Relaxed structures from a DFT study of B on Si's site next to interstitial Na in SiO2 (P3221)

They can include metastable forms, forms that only their symmetry keeps from distorting, and reference structures, such as a clean host or a free molecule. Many lattices were held, and may come from another functional. Learned potentials proposed many of the starting structures, and made any amorphous part.

A supercell with the defect (1 B, 1 Na, 96 O and 47 Si atoms, charge +1, net moment 1 μB), relaxed in HSE06:
145
Lattice="-12.2981 4.2602 0 -2.4596 -12.7805 0 7.3788 4.2602 10.8321" pbc="T T T"
Si -8.547 -6.252 0.004
Si -3.615 -6.228 0.015
Si -13.289 -6.091 0.019
Si -10.974 -1.984 0.037
O -4.664 -10.338 0.598
O -12.156 2.454 0.593
O -7.096 -6.034 0.654
O -2.169 -5.962 0.673
O -4.657 -1.752 0.662
O -9.535 -1.733 0.705
O -7.161 2.494 0.685
O -2.194 -11.087 0.853
O -12.028 -5.762 0.931
O -9.659 1.784 1.008
O -9.59 -6.732 1.141
O -7.091 -2.54 1.147
O -4.628 -6.758 1.156
O -2.275 -2.701 1.165
O -11.998 -2.481 1.172
O -4.684 1.786 1.166
Si -3.582 -10.822 1.686
Si -11.074 1.989 1.73
Si -6.089 -6.552 1.802
Si -1.152 -6.489 1.81
Si -8.522 -2.285 1.832
Si -3.693 -2.298 1.835
Si -6.134 1.998 1.83
Si -10.968 -6.475 1.924
O -11.541 -7.889 2.433
O -6.608 -7.949 2.416
O -1.661 -7.889 2.409
O 0.754 -3.643 2.418
O -1.588 0.571 2.361
O -9.049 -3.674 2.457
O -4.261 -3.626 2.523
O -6.596 0.608 2.498
O -3.429 -9.717 2.839
O 1.321 -1.122 2.849
O -3.491 -1.141 2.933
O -6.05 -5.468 2.995
O -1.075 -5.409 3.006
O -8.413 -1.206 3.024
O -6.06 3.125 2.981
O -10.802 -5.48 3.171
Si -2.54 0.004 3.545
Si -2.573 -8.553 3.551
Si -7.549 -8.529 3.593
Si -0.133 -4.26 3.622
Si -10.028 4.226 3.563
Si -9.91 -4.25 3.691
Si -5.145 -4.325 3.671
Si -7.487 -0.06 3.669
O -3.549 -7.458 4.218
O -8.464 -7.356 4.221
O 1.314 1.084 4.216
O -3.459 1.179 4.154
O -10.852 -3.104 4.302
O -1.059 -3.117 4.271
O -8.446 1.052 4.324
O -6.099 -3.237 4.371
O -1.636 -9.17 4.705
O -1.632 -0.603 4.729
O -9.105 3.561 4.702
O -4.176 -4.97 4.789
O 0.837 -4.865 4.764
O -6.535 -0.698 4.812
O -4.159 3.636 4.761
O -8.944 -4.819 4.856
Si -8.52 -6.269 5.407
Si -3.609 -6.348 5.388
Si 1.32 -6.24 5.447
Si -1.12 -1.971 5.405
Si -8.545 2.232 5.417
Si -3.61 2.242 5.359
Si 1.296 2.221 5.361
Si -6.097 -2.089 5.502
O -7.037 -6.111 6.036
O -2.165 -6.076 6.032
O 0.338 -1.725 6.039
O 2.775 2.398 5.963
O -7.09 2.539 6.042
O -2.182 2.507 6.051
O -4.635 -1.953 6.152
O -9.561 -1.762 6.184
O -4.643 1.678 6.466
O 0.297 1.798 6.549
O -4.582 -6.897 6.565
O 0.293 -6.744 6.577
O 2.77 -2.491 6.608
O -2.114 -2.443 6.582
O -7.059 6.02 6.573
O -7.112 -2.522 6.681
Si -6.075 1.951 7.15
Si -6.047 -6.685 7.153
Si -1.163 -6.519 7.216
Si 1.305 -2.236 7.226
Si -1.153 2.04 7.202
Si 3.751 1.964 7.16
Si -8.554 -2.254 7.329
Si -3.543 -2.257 7.29
O -6.648 0.579 7.77
O -1.631 -7.905 7.881
O 0.757 -3.608 7.862
O 3.268 0.605 7.866
O -1.629 0.662 7.874
O -4.105 4.771 7.878
O 3.296 -7.898 8.065
O -3.836 -3.613 8.139
O -6.124 -5.438 8.26
O 3.742 3.151 8.258
O -1.117 -5.376 8.352
O 1.366 -1.121 8.39
O -3.532 -1.046 8.353
O -5.946 2.999 8.37
O -1.097 3.17 8.351
O 3.854 -5.421 8.51
Si 2.175 -8.567 9.037
Si -0.177 -4.247 9.01
Si -7.501 0.042 9.026
Si 2.307 0.016 9.026
Si -2.57 0.052 9.027
Si -5.07 4.165 9.027
Si -0.153 4.289 9.016
B -4.457 -3.788 9.323
O 1.384 1.185 9.637
O -6.07 5.287 9.62
O -1.081 5.478 9.594
O 1.26 -7.436 9.698
O -1.113 -3.126 9.69
O 3.879 -3.075 9.677
O -5.456 -2.902 9.709
O -3.5 1.184 9.689
Na -7.192 -4.248 9.853
O 0.762 -4.898 10.151
O -4.172 -4.81 10.166
O -1.658 -0.608 10.18
O 3.224 -0.593 10.206
O -6.483 -0.508 10.159
O 5.511 3.463 10.191
O -4.136 3.654 10.23
O 0.722 3.655 10.217
Si 1.235 -6.274 10.827
Si 6.058 2.069 10.829
Si 1.272 2.268 10.827
Si -1.193 6.568 10.772
